When an O monovacancy (VO) in non-crystalline Si40N40O20 (at.%) is calculated with HSE06 (remark: this method missed its lab check in oxides; a learned potential made the glass; only 4 of 12 sites gave a value), the standard deviation over sites of the vertical charge transition level above the VBM, charge -2 to -1 is 0.20 eV.
When N at an interstitial site (N_{i}) in non-crystalline Te33.33O66.67 (at.%) is calculated with HSE06 (remark: this method missed its lab check; a learned potential made the glass), the standard deviation over sites of the vertical charge transition level above the VBM, charge 0 to -1 is 0.38 eV.
When Ni at an interstitial site (Ni_{i}) in non-crystalline La40O60 (at.%) is calculated with HSE06 (remark: this method missed its lab check; a learned potential made the glass; often inside a band), the standard deviation over sites of the vertical charge transition level above the VBM, charge +2 to +3 is 0.19 eV.
When a substitutional Cr impurity at the Si site (CrSi) in non-crystalline Si42.86N57.14 (at.%) is calculated with HSE06 (remark: this method missed its lab check in oxides; a learned potential made the glass), the standard deviation over sites of the vertical charge transition level above the VBM, charge +1 to 0 is 1.01 eV.